First-principles data

reaction Rh(EtCp)(cod)* → Rh(cod)* + (EtCp)* on Rh(211) precovered with 7.3 CO per nm², 1.78 nm² cell, cod: 1,5-cyclooctadiene
functional: harmonic transition-state theory on rev-vdW-DF2
remark: this method missed its lab check on clean surfaces' barriers; may be too fast, as any rise to the separated fragments isn't counted
log₁₀ of the forward rate constant kf (s⁻¹) at 200 °C: 6.0
log₁₀ of the forward rate constant kf (s⁻¹) at 300 °C: 7.2
log₁₀ of the forward rate constant kf (s⁻¹) at 400 °C: 8.1
log10 of the unblocked reaction probability per gas-surface encounter at 300 °C (no blocking by the layer): 0.0

cyclo[CH(SiH)CHCHCHCH](ad) → C5H5(ad) + SiH(ad) reaction on the Si termination of HfSi(210) (unit cell with b < c < a)
functional: harmonic transition-state theory on optB88-vdW//rev-vdW-DF2
remark: the same calculation in rev-vdW-DF2 missed its lab check on barriers
log₁₀ of the forward rate constant kf (s⁻¹) at 200 °C: 7.9
log₁₀ of the forward rate constant kf (s⁻¹) at 300 °C: 8.9
log₁₀ of the forward rate constant kf (s⁻¹) at 400 °C: 9.6
log10 kb (s⁻¹ per site, unit coverages) at 300 °C: 5.2